First-principles data

formula & symmetry & system & theory & remark & result \\
\hline
4H-SiC & - & point defect Y_C, on the 2a site with 4 Si neighbours at a mean 1.89 Å & r²SCAN & - & Y local moment for q = +4 (PAW sphere) 0.18 μ_B; Y local moment for q = +2 (PAW sphere) 0.28 μ_B \\
2H-MoTe2 & P6_3/mmc, hexagonal & point defect Y_Mo & r2SCAN+rVV10 & the spin is unsure & Y local moment for q = -2 (PAW sphere) 0.04 μ_B \\